Simulation summary

## Ni (Fm-3m), A step (close-packed, with a square microfacet) on the (111) surface, unreconstructed, one layer high, from the vicinal (557) surface with terraces 12.0 Å wide
RPBE on rescaled PBEsol geometries results
remark: the same calculation in r2SCAN+rVV10 missed its lab check
step energy per repeat unit along the edge: 358 meV
step energy per unit length: 142.7 meV/Å